| Compound | Space group | Case | Functional | Vacancy-induced change in total magnetic moment [μB] |
|---|---|---|---|---|
| rhombohedral titanium niobium phosphate | R3c, rhombohedral | neutral V_{O} | HSE06 | 0.00 |
| cubic Ir6Ba4O19 | I23, cubic | neutral V_{O} | r2SCAN | 0.00 |
| K2PaSbO6 | Fm-3m | neutral O vacancy | r2SCAN | 0.00 |
| Li2Mg11Cd4Ge2Te18 | C222 | neutral Cd vacancy | r2SCAN | 1.99 |
| orthorhombic BiAgK4Se | Imma, orthorhombic | neutral V_{Ag} | r²SCAN+rVV10 | 1 |
| cubic In3Pt4Zr4Te | P-43m, cubic | neutral V_{In} | r2SCAN | 0.00 |
| trigonal Sc2Be12Mg3N12 | P-31m, trigonal | neutral V_{N} | r2SCAN | 0.00 |
| Ca2ZnN2 | I4/mmm | neutral N vacancy | r²SCAN+rVV10 | 0.00 |
| monoclinic NiZnNa2O4 | P2/c, monoclinic | neutral V_{O} | r²SCAN+U | 0.00 |
| rhombohedral LaSr4SbTe2Se2 | R3m, rhombohedral | neutral V_{Se} | r²SCAN+rVV10 | 0.00 |
| triclinic Sn3PbCs8Te12 | P1, triclinic | neutral V_{Te} | HSE06+D3 | 0.00 |
| cubic AlFeRh2 | Fm-3m, cubic | neutral V_{Fe} | r2SCAN | -3.33 |